Calculated properties

| Compound | Space group | Case | Functional | Result |
|---|---|---|---|---|
| LuScO3 | R3m | - | PBEsol | volumetric mass density 6.958 g/cm3; average nearest-neighbor distance 2.070 Å; a 3.475 Å; cell length c 18.34 Å; mean Lu-site bond distance (CN = 6) 2.239 Å |
| WNbIr2O8 | Pmmm | - | PBE | volumetric mass density 9.550 g/cm3; average nearest-neighbor distance 2.004 Å; a 3.096 Å; b-axis lattice constant 6.600 Å; cell length c 6.715 Å; mean Nb-site bond distance (CN = 6) 2.019 Å |
| HfZrTi2Se8 | Pm | - | PBE | volumetric mass density 6.181 g/cm3; average nearest-neighbor distance 2.633 Å; a 6.843 Å; b-axis lattice constant 3.866 Å; cell length c 10.64 Å; interaxial angle β in the conventional cell 107.9 deg |
| HfMoO4 | Cmmm | - | PBEsol | volumetric mass density 7.908 g/cm3; average nearest-neighbor distance 2.029 Å; a 6.668 Å; b-axis lattice constant 6.677 Å; cell length c 3.192 Å; mean Mo-site bond distance (CN = 6) 2.025 Å |
| SrTi2HfO6 | Imm2 | - | PBEsol | volumetric mass density 6.571 g/cm3; average nearest-neighbor distance 2.023 Å; a 5.665 Å; b-axis lattice constant 7.594 Å; cell length c 5.379 Å; mean Ti-site bond distance (CN = 6) 2.027 Å |
| CSiO4 | Imm2 | at 7.5 GPa | r2SCAN | volumetric mass density 2.514 g/cm3; average nearest-neighbor distance 1.415 Å; mean C-site bond distance (CN = 4) 1.362 Å |
| AgMg4As3 | P-6m2 | - | PBEsol | volumetric mass density 4.077 g/cm3; average nearest-neighbor distance 2.709 Å; a 4.566 Å; cell length c 9.696 Å; mean Ag-site bond distance (CN = 6) 2.636 Å |
| Hf3SnS8 | P-4m2 | - | PBE | volumetric mass density 5.963 g/cm3; average nearest-neighbor distance 2.519 Å; a 4.375 Å; cell length c 13.25 Å; mean Sn-site bond distance (CN = 4) 2.570 Å |